Crystal; Symmetry; System; Theory; Remark; Result
α-As₂Te₃; C2/m; Cu substituting for Te (site 3 of 3), 1 of 18 replaced; rVV10; -; energy of substitution 1.5 eV
orthorhombic Cu₁₄ZnGe; Amm2; neutral Cu vacancy (site 2 of 7), supercell size: 48 atoms; HSE06 hybrid DFT; -; density of states within about 0.4 eV of the Fermi energy 0.238 states/eV per atom
trigonal Ca₂IrZn₆; P-3m1; (0001) surface, 11.9 Å slab; optPBE-vdW; -; work function Φ 4.2 eV
Ni₃Bi₂Te₂; -; (001) surface slab, thickness: approx. 12 Å, indexing: ordered cell, substitution: P for outermost Bi; HSE06 hybrid DFT; -; density of states within about 0.2 eV of the Fermi energy 0.457 states/eV per atom
tetragonal Ca₆AuAg; I4/mmm; -; r2SCAN meta-GGA; -; density of states within about 0.4 eV of the Fermi energy 0.838 states/eV per atom
tetragonal Zr₂Ta₂Rh; I4/mmm; (110) surface, 7.0 Å slab; BEEF-vdW; -; work function Φ 4.4 eV
tetragonal TaVMo; P4/nmm; (100) surface, 7.8 Å slab; r2SCAN+SOC; -; work function Φ 3.9 eV
FrRb2Ag3As2; R-3m; neutral F interstitial, 32-atom cell, from the pure elements; r2SCAN+D3(BJ); doubtful; ΔEf -2.9 eV
tetragonal HfNb₂N; P4/nmm; (100) surface, 9.7 Å slab; DFT (PBEsol); -; density of states within about 0.2 eV of the Fermi energy 0.866 states/eV per atom
trigonal CuBi₄Te₇; P-3m1; Sn substituting for Bi (site 2 of 2), 1 of 12 replaced; r2SCAN+D3(BJ); -; "unit-cell edge length a 4.286 angstrom; length of lattice vector c 23.95 angstrom; average bond length at the dopant site (6 nearest neighbors) 3.073 angstrom; lattice volume change on a per-atom basis -1.029 %"
tetragonal Hf₂NbGe₂; P4/mbm; -; r2SCAN meta-GGA; -; cell volume per atom 18 A^3/atom
orthorhombic Ti₄Nb₃Pd; Pmmm; neutral Pd-on-Nb antisite defect (site 1 of 2), supercell size: 32 atoms; HSEsol; -; density of states within about 0.4 eV of the Fermi energy 1.065 states/eV per atom
tetragonal Y₃Ag₂In; P4/mmm; (110) surface, 10.2 Å slab; r2SCAN+SOC; -; work function Φ 3.5 eV
trigonal TaW₂CN₂; P3m1; neutral N vacancy (next to 3 Ta and 3 W), supercell size: 24 atoms; DFT (PBEsol); -; density of states within about 0.4 eV of the Fermi energy 0.305 states/eV per atom
hexagonal AlTiSiN; P6₃mc; (11-20) surface, 7.1 Å slab; r2SCAN meta-GGA; doubtful: the cells may differ in a second way, such as a distortion that only some of them made, so their differences needn't come from the stated change; "average distance from each atom to its closest neighbor 2.053 angstrom; closest atom–atom distance 1.733 angstrom"
tetragonal Sc₂CoAl₈; P4/mmm; neutral Al interstitial, supercell size: 33 atoms; HSE06 hybrid DFT; -; density of states within about 0.4 eV of the Fermi energy 0.289 states/eV per atom
TiW3; Immm; (010) surface, 8.9 Å film; MS-B86bl; -; work function Φ 4.6 eV
rhombohedral ZnGa₄As₄S; R3m; (11-20) surface, 7.9 Å slab; HISS+SOC; -; ionization potential 5.8 eV
tetragonal Ca₂PdIn; P4/mmm; (110) surface, 9.9 Å slab; DFT-LDA; -; work function Φ 3.2 eV
tetragonal CaCo₂B₂N; I4/mmm; -; rMS-RPBEl; -; net magnetic moment μ 0.1 μB per atom
Sn2Se3; R-3c; -; r2SCAN meta-GGA; -; cell volume per atom 28 A^3/atom
tetragonal Hf₅In; P4/mmm; (110) surface, 4.4 Å slab; DFT (PBEsol); -; specific surface energy 1.6 J m⁻²
monoclinic AgSn₂As₃; Cc; Ge substituting for As (site 1 of 3), 1 of 18 replaced; DFT (PBEsol); -; computed ε(lowest unoccupied) − ε(highest occupied) 0.000 eV
monoclinic Ca₂Pt₂In; C2/c; (100) surface, 4.8 Å slab; BEEF-vdW; -; work function Φ 3.3 eV
rhombohedral Y₂AlCo₃; R-3m; -; r2SCAN meta-GGA; -; "unit-cell edge length a 5.321 angstrom; length of lattice vector c 11.55 angstrom; density ρ 6.712 g cm⁻³; average distance from each atom to its closest neighbor 2.579 angstrom; Co–neighbour distance averaged over the 12 closest atoms 2.783 angstrom"
SrAuP; -; (100) film, about 8 Å thick (on the ordered crystal's own axes), with Ag for the outermost Au; DFT (PBEsol); -; work function Φ 3.1 eV
zincblende GaP; -; Se substituting for Ga, 1 of 16 replaced; r2SCAN meta-GGA; -; "unit-cell edge length a 5.484 angstrom; average bond length at the dopant site (4 nearest neighbors) 2.603 angstrom; lattice volume change on a per-atom basis 1.835 %"
rhombohedral Sc₄Ru₂ZnGa; R-3m; Sn substituting for Zn, 1 of 4 replaced; MACE-MPA-0 (machine-learned potential); -; energy of substitution -0.2 eV
monoclinic CoPtNi₃Al₃; Pm; -; r2SCAN meta-GGA; -; "unit-cell edge length a 6.266 angstrom; lattice parameter b 2.774 angstrom; length of lattice vector c 6.273 angstrom"
Rb2CdSnTe4; I-42m; -; DFT (PBEsol); -; conduction-band effective mass 0.30 m_e
monoclinic Ca₄H₆BrCl; C2/m; -; r2SCAN meta-GGA; -; "hole eff. mass (directional harmonic avg.) 0.270 m_e; Hill shear modulus 29.49 GPa; Hill-averaged Young's modulus 72.97 GPa; mixing enthalpy with respect to P-3m1 Ca₂H₃Br and P-3m1 Ca₂H₃Cl 2.736 meV/atom; Poisson's ratio (Voigt–Reuss–Hill average) 0.237; longitudinal acoustic velocity (polycrystalline average) 5.653 km s⁻¹"
monoclinic La₂GaAl₂Si₃; Pm; -; HSE06 hybrid DFT; -; computed bandgap 0.0 eV